DFT results

- monoclinic Tl₂MnPuCl₈ (space group P2/m): r2SCAN+U+rVV10 NN Mn–Cl separation 2.39 Å, NN Pu–Cl separation 2.58 Å, NN Tl–Cl separation 3.07 Å
- orthorhombic Sr₃Cu₂Si₃ (space group Cmcm): DFT (r2SCAN) nearest-neighbour Si–Si distance 2.34 Å, NN Cu–Si separation 2.42 Å, NN Sr–Cu separation 3.12 Å
- tetragonal Ru₂TiAl (space group P4/mmm): DFT (r2SCAN) Im ε_inter at ħω = 0.5 eV 31, Im ε_inter at ħω = 0.75 eV 17, Im ε_inter at ħω = 1 eV 12, Im ε_inter at ħω = 1.25 eV 9.0, Im ε_inter at ħω = 1.5 eV 6.8, Im ε_inter at ħω = 2 eV 16
- orthorhombic Rh₅Al (space group Cmmm): DFT (r2SCAN) Im ε_inter at ħω = 0.5 eV 171, Im ε_inter at ħω = 0.75 eV 101, Im ε_inter at ħω = 1 eV 84, Im ε_inter at ħω = 1.25 eV 64, Im ε_inter at ħω = 1.5 eV 48, Im ε_inter at ħω = 2 eV 32
- Er2ReC2 (space group Pnma): DFT (r2SCAN) real part of the dielectric constant at a wavelength of 633 nm 6.0, imaginary part of the dielectric constant at a wavelength of 633 nm 14
- orthorhombic Y₂SiP (space group Cmcm): DFT (r2SCAN) E_form -1.37 eV/atom
- K2NaCuF6 (space group Fm-3m): DFT (r2SCAN) E(VB) − E(VB−1) in the spin channel of the valence-band maximum 0.00 eV
- orthorhombic Pd₅Si (space group Cmcm): DFT (r2SCAN) E_form -0.34 eV/atom
- rhombohedral Cr₂(CN₂)₃ (chromium(III) carbodiimide) (space group R3̄c): DFT (r2SCAN) mean local plus induced spin moment per Cr atom 3 μ_B
- Co8Pt3 (space group C2/m): DFT (r2SCAN) Pt spin moment magnitude (with SOC) 0.35 μ_B, spin contribution to the total magnetic moment with SOC 16.21 μB per formula unit
- monoclinic Ba₂CoCl₆ (space group P2₁/c): r2SCAN+U+rVV10 m*_DOS (electrons) 13 m_0, conduction-band effective DOS at 300 K 1.2e+21 per cm³, energy separation to the next conduction band of the same spin 0.04 eV, effective hole mass 4.0 m_0, mdh* 4.9 m_0, Nv at 300 K 2.7e+20 per cm³
- CuAg4Ga4 (space group I4/mmm): DFT (r2SCAN) real part of the dielectric constant at a wavelength of 633 nm -23, imaginary part of the dielectric constant at a wavelength of 633 nm 21